Calculated properties

When SnZr2S6 in C2/m, monoclinic is calculated with HSE06+D3(BJ), the hole conductivity effective mass (directional harmonic mean) is 0.582 m_e, the Voigt–Reuss–Hill shear modulus is 27.68 GPa, the Young's modulus (Voigt–Reuss–Hill average) is 68.57 GPa, the max. Γ phonon freq. (computed cell) is 358.8 1/cm and the Poisson's ratio (Voigt–Reuss–Hill average) is 0.238. We ran PBEsol on Ca3S2Se in P-3m1, trigonal and found that its hole conductivity effective mass (directional harmonic mean) is 0.468 m_e, its Voigt–Reuss–Hill shear modulus is 39.29 GPa, its Young's modulus (Voigt–Reuss–Hill average) is 96.23 GPa, its second-order elastic constant C11 is 107.8 GPa and its second-order elastic constant C12 is 29.64 GPa. When Al2GaBAs4 in Pmm2, orthorhombic is calculated with PBEsol, the hole conductivity effective mass (directional harmonic mean) is 0.177 m_e, the Voigt–Reuss–Hill shear modulus is 49.26 GPa, the Young's modulus (Voigt–Reuss–Hill average) is 122.8 GPa, the Poisson's ratio (Voigt–Reuss–Hill average) is 0.246 and the Vickers hardness (empirical model) is 7.438 GPa. We ran r2SCAN+D3(BJ)-ATM on ZrHf3O8 in P1, triclinic and found that its hole conductivity effective mass (directional harmonic mean) is 1.922 m_e. When Ag2SrSiS3Se in P1, triclinic is calculated with r2SCAN, the hole conductivity effective mass (directional harmonic mean) is 0.408 m_e, the Voigt–Reuss–Hill shear modulus is 18.06 GPa, the Young's modulus (Voigt–Reuss–Hill average) is 48.10 GPa, the Poisson's ratio (Voigt–Reuss–Hill average) is 0.332 and the polycrystalline longitudinal elastic wave velocity v_l is 3.941 km s⁻¹. We ran MS-B86bl on Sr3In2O6 in I4/mmm and found that its hole conductivity effective mass (directional harmonic mean) is 0.860 m_e. When Mg4RbP3 in P4/mmm, tetragonal is calculated with r2SCAN+D4, the hole conductivity effective mass (directional harmonic mean) is 0.878 m_e. We ran r2SCAN on Na2LiTaS4 in P-42m (remark: doubtful) and found that its hole conductivity effective mass (directional harmonic mean) is 3.577 m_e. We ran mBEEF on Sn2Sb2Te5 in P-3m1, trigonal and found that its hole conductivity effective mass (directional harmonic mean) is 0.108 m_e. We ran r2SCAN+rVV10 on Al6As5Sb in P-4m2, tetragonal (remark: doubtful) and found that its hole conductivity effective mass (directional harmonic mean) is 0.299 m_e. We ran PBEsol on AgAuCuSbS4 in P222 (remark: doubtful: the gap is so narrow that the bands may be inverted) and found that its hole conductivity effective mass (directional harmonic mean) is 0.437 m_e. We ran SCAN+rVV10 on LaCaNO in R3m, rhombohedral (remark: doubtful) and found that its hole conductivity effective mass (directional harmonic mean) is 7.052 m_e. We ran r2SCAN on HfCaSiO5 in C2/c, monoclinic (remark: doubtful) and found that its hole conductivity effective mass (directional harmonic mean) is 1.298 m_e. When AlY2ScN4 in R-3m, rhombohedral is calculated with OFR2, the hole conductivity effective mass (directional harmonic mean) is 0.422 m_e. When CuTlI4 in I-4 is calculated with PBEsol, the hole conductivity effective mass (directional harmonic mean) is 0.522 m_e, the Voigt–Reuss–Hill shear modulus is 5.57 GPa, the Young's modulus (Voigt–Reuss–Hill average) is 13.73 GPa, the second-order elastic constant C11 is 12.00 GPa and the second-order elastic constant C12 is 4.21 GPa. When Ag3SnF7 in Cm is calculated with r2SCAN+rVV10 (remark: doubtful), the hole conductivity effective mass (directional harmonic mean) is 6.075 m_e. When GaIn4P5 in I-4, tetragonal is calculated with r2SCAN+D3(BJ)-ATM, the hole conductivity effective mass (directional harmonic mean) is 0.187 m_e. We ran HSE06 on Hg3CdZn2O6 in P1, triclinic and found that its hole conductivity effective mass (directional harmonic mean) is 0.313 m_e. We ran PBEsol on NaN3 in I4/mcm, tetragonal and found that its hole conductivity effective mass (directional harmonic mean) is 1.494 m_e, its Voigt–Reuss–Hill shear modulus is 16.31 GPa, its Young's modulus (Voigt–Reuss–Hill average) is 41.82 GPa, its second-order elastic constant C11 is 62.33 GPa and its second-order elastic constant C12 is 46.44 GPa. When Ag2BaTe2 in P-3m1, trigonal is calculated with mBEEF, the hole conductivity effective mass (directional harmonic mean) is 0.247 m_e. When SnK2Cl2I4 in C2/m, monoclinic is calculated with rev-vdW-DF2, the hole conductivity effective mass (directional harmonic mean) is 0.894 m_e. We ran rev-vdW-DF2 on Sr3BaH4P4 in Imm2, orthorhombic and found that its hole conductivity effective mass (directional harmonic mean) is 0.612 m_e. We ran r2SCAN on ZrCaO3 in R-3c, rhombohedral and found that its hole conductivity effective mass (directional harmonic mean) is 0.778 m_e. We ran PBEsol on Au2AsPS8 in C2, monoclinic (remark: doubtful) and found that its hole conductivity effective mass (directional harmonic mean) is 1.205 m_e. When LiKO in I4/mmm, tetragonal is calculated with PBEsol (remark: doubtful), the hole conductivity effective mass (directional harmonic mean) is 3.675 m_e. We ran MGGAC on Zn3BeS4 in P3m1, trigonal and found that its hole conductivity effective mass (directional harmonic mean) is 0.586 m_e. We ran r2SCAN on KInCl3 in R3 and found that its hole conductivity effective mass (directional harmonic mean) is 1.423 m_e. When V2AuCuO6 in R3, rhombohedral is calculated with BLYP (remark: doubtful), the hole conductivity effective mass (directional harmonic mean) is 2.288 m_e. When ZrHf2S2Se4 in C2 is calculated with BEEF-vdW, the hole conductivity effective mass (directional harmonic mean) is 0.332 m_e. We ran r2SCAN on Ga5InAs6 in R3, rhombohedral and found that its hole conductivity effective mass (directional harmonic mean) is 0.120 m_e. When Tl4LiF5 in I4/m, tetragonal is calculated with r2SCAN, the hole conductivity effective mass (directional harmonic mean) is 1.208 m_e. We ran r2SCAN+D3(BJ)-ATM on MgInAlO4 in Imma and found that its hole conductivity effective mass (directional harmonic mean) is 1.434 m_e.